Computed values

Calculations on C on P's site next to a vacancy of P in zinc-blende InP in F-43m (charge +2, Cs symmetry) with RPBE at r2SCAN's lattice yield a mean C–In distance over 3 neighbors of the defect C atom in a 64-site cell with one k-point of 2.206 Å.